hybrid DFT (HSE06) run on ordered Cd0.2Hg0.8S0.5Se0.5 (Cm, No. 8), antimony-for-selenium substitution (site 2 of 5), x_Sb = 10% finished: calculated gap between filled and empty levels = 0.000 eV, net spin moment of the cell = 1 μB, largest spin moment on one atom = 0.366 μB
hybrid DFT (HSE06) run on Na2AuSn3 (P6_3/mmc, No. 194), cadmium-for-sodium substitution (6-fold site), site fraction 1/8 finished: calculated gap between filled and empty levels = 0.000 eV
WC run on LuAl3C3 (P6_3/mmc, No. 194) finished: calculated gap between filled and empty levels = 0.000 eV
DFT-PBEsol run on Ga3PSb2 (Pmm2, No. 25), zinc-for-gallium substitution (site 2 of 4), site fraction 1/12 finished: calculated gap between filled and empty levels = 0.000 eV
r2SCAN+rVV10 run on rock-salt tin(II) telluride, cobalt-for-tin substitution, site fraction 1/16 (remark: doubtful: the cells may differ in a second way, such as a distortion that only some of them made, so their differences needn't come from the stated change) finished: calculated gap between filled and empty levels = 0.000 eV
DFT-PBEsol run on PbSnS2 (P-1, No. 2), gold-for-tin substitution, site fraction 1/8 finished: calculated gap between filled and empty levels = 0.000 eV
HSE12s run on CuSO4 (Pnma), neutral Cu interstitial, 48-atom cell (remark: not the ground state) finished: calculated gap between filled and empty levels = 0.066 eV, net spin moment of the cell = 7 μB, largest spin moment on one atom = 0.866 μB
GW (G₀W₀@r2SCAN) run on PbSnO3 (lead metastannate) (C2/c, No. 15), nitrogen-for-oxygen substitution (site 1 of 3), site fraction 1/24 finished: calculated gap between filled and empty levels = 1.377 eV
optB88-vdW run on Sn3GeSi2 (Cm, No. 8) finished: calculated gap between filled and empty levels = 0.034 eV
MS0 run on ordered In0.5Al0.5As0.5Sb0.5 (P-4m2, No. 115), neutral vacancy on the arsenic sublattice, supercell size: 32 atoms finished: calculated gap between filled and empty levels = 0.000 eV
HSE06+D3(BJ) run on ordered Hf0.75Ti0.25SSe (P-3m1, No. 164), neutral hafnium self-interstitial, supercell size: 36 atoms finished: calculated gap between filled and empty levels = 0.000 eV
HISS run on Sc2S3 (Fddd), Ru substituting for Sc (site 2 of 2), 1 in 16 finished: calculated gap between filled and empty levels = 2.167 eV, net spin moment of the cell = 1 μB, largest spin moment on one atom = 0.852 μB
mBEEF run on epsilon-cobalt monosilicide finished: calculated gap between filled and empty levels = 0.000 eV
DFT-PBEsol run on SnSi8C (P1, No. 1), neutral vacancy on the silicon sublattice (site 8 of 8), supercell size: 30 atoms finished: calculated gap between filled and empty levels = 0.000 eV
PBEsol+D3 run on Cu2GeSeTe2 (Cmc2_1, No. 36), neutral germanium-on-selenium antisite defect, supercell size: 36 atoms finished: calculated gap between filled and empty levels = 0.000 eV
hybrid DFT (HSE06) run on In6P3AsSb2 (Pm, No. 6), neutral arsenic-on-indium antisite defect (site 4 of 6), supercell size: 24 atoms finished: calculated gap between filled and empty levels = 0.000 eV
r2SCAN+D3(BJ) run on MoPt7N16 (P-1), far pair (remark: doubtful: the moment doesn't fit the electron count, so bands are partly filled on this k-mesh) finished: calculated gap between filled and empty levels = 0.000 eV
DFT (r2SCAN) run on Cu3PSe4 (copper selenophosphate) (I-42m, No. 121), silicon-for-phosphorus substitution, site fraction 1/4 finished: calculated gap between filled and empty levels = 0.000 eV
vdW-DF-cx run on SbTe (P-3m1) finished: calculated gap between filled and empty levels = 0.000 eV
DD-RSH-CAM run on thortveitite-type Ca2As2O7 (C2/m), Ge substituting for As, 1 in 6 finished: calculated gap between filled and empty levels = 5.838 eV, net spin moment of the cell = 1 μB, largest spin moment on one atom = 0.820 μB
AM05 run on ordered Cs0.5Rb0.5Cd0.5Hg0.5Sb (P3m1, No. 156) finished: calculated gap between filled and empty levels = 0.000 eV
DFT-PBEsol run on ordered Cd0.2Zn0.8Se0.4Te0.6 (Cm, No. 8), bismuth-for-tellurium substitution (next to 3 Cd and 1 Zn), site fraction 1/9 (remark: doubtful: the moment doesn't fit the electron count, so bands are partly filled on this k-mesh) finished: calculated gap between filled and empty levels = 0.000 eV
hybrid DFT (HSE06) run on GdCu4In (F-43m), neutral Cu-on-In antisite, 24-atom cell finished: calculated gap between filled and empty levels = 0.000 eV
hybrid DFT (HSE06) run on In8PAs3Sb4 (R3m), neutral P interstitial, 48-atom cell (remark: doubtful: the k-mesh, or the interpolation on it, may be too coarse) finished: calculated gap between filled and empty levels = 0.000 eV